First-principles data

near-interface hydrogen interstitial in SiO$_2$/Si(001) model 2, d = 1.9 Å into Si from interface 2, 2-fold Si coordination for q = +1, 1-fold for q = -1 by hybrid DFT (HSE06) (remark: one site in one model; this method missed its lab check) => transition level above valence band of Si (+1/0) 0.61 eV, transition level below conduction band of Si (+1/0) 0.52 eV, transition level above valence band of amorphous SiO2 (+1/0) 4.34 eV, transition level below conduction band of amorphous SiO2 (+1/0) 3.13 eV, transition level above valence band of Si (0/-1) 0.82 eV, transition level below conduction band of Si (0/-1) 0.31 eV
nitrogen vacancy near the Si$_4$O$_5$N$_2$/Si(001) interface, a-Si$_4$O$_5$N$_2$ side, 1.7 Å from interface 1, site with 3 Si nearest neighbors by TASK (remark: one site in one model; not converged with the cell's size; the same calculation in HSE06 missed its lab check) => transition level above valence band of Si (+1/-1) 0.41 eV
Si dangling bond (two Si and one O back bonds) near the interface of HfO$_2$ on Si(001) with a SiO$_2$ interlayer, 0.5 Å above the lower Si(001)/SiO$_2$ interface, in the Si, interface 4 by hybrid DFT (HSE06) (remark: one site in one model; this method failed its lab check) => transition level above valence band of Si (+1/0) 0.24 eV, transition level below conduction band of Si (+1/0) 0.88 eV, transition level above valence band of amorphous HfO2 (+1/0) 3.46 eV, transition level below conduction band of amorphous HfO2 (+1/0) 2.10 eV, transition level above valence band of amorphous SiO2 (+1/0) 4.02 eV, transition level below conduction band of amorphous SiO2 (+1/0) 3.46 eV
an O vacancy near the interface of Al2O3 on Si(001), 1.4 Å into the amorphous Al2O3 from interface 1, the upper (001) face of Si against Al2O3, at a site bonded to 2 Al + 1 Si by HISS (remark: one site in one model; a lower structure may be missing; the same calculation in HSE06 missed its lab check) => transition level above valence band of Si (+2/+1) 0.09 eV
N(Si)2 dangling-bond defect near the Si(001)/Si$_3$N$_4$ interface, within non-crystalline Si$_3$N$_4$, 0.6 Å from interface no. 2 by HISS (remark: one site in one model; one charge is only metastable; the glass itself may hold the carrier; the same calculation in HSE06 missed its lab check) => transition level above valence band of Si (+1/-1) -0.18 eV
a Si vacancy near the interface of HfO2 on Si(001), 1.7 Å into the Si from interface 1, the upper (001) face of Si against HfO2, at a site bonded to 4 Si by DFT (r2SCAN) (remark: one site in one model; one charge is only metastable; the carrier is trapped on other atoms nearby; not converged with the cell's size; the same calculation in HSE06 missed its lab check) => transition level above valence band of Si (-1/-2) 0.85 eV